DFT-r2SCAN predicts that Mg2AuAl (Cmcm) has a calculated band gap of 0.00 eV. DD-r²SCANH with spin-orbit coupling gives stannite-type CuZn2InSe4 a calculated band gap of 1.46 eV.